Simulation summary

We ran r²SCAN+rVV10 on the reaction [C4H9S]* + MoO2Cl2 → Cl* + [C4H9S]MoO2Cl at a full inhibitor layer of butanethiol (bound by BuSH → C4H9S* + ½ H2; 6.1 per nm²), less one molecule per cell, on clean W(110) surface (1.48 nm² surface unit cell) (remark: not checked against measurements; the reference layer relaxed to a lower form; the top may be a constrained point on the way into the layer) and found that its transition-state level, with the zero of energy at the separated reactants is -0.52 eV.
When the reaction MoOCl4 → MoOCl3* + Cl* on HfO<sub>2</sub>(-111) (monoclinic, hydroxylated, terminal OH 2.3/nm², bridging OH 2.3/nm²) (1.31 nm² surface unit cell) is calculated with rev-vdW-DF2//r²SCAN+rVV10 (remark: r2SCAN+rVV10 missed its lab check on barriers; a higher saddle may lie on the way; a lower path may exist; other bonds change too), the transition-state level, with the zero of energy at the separated reactants is -1.64 eV.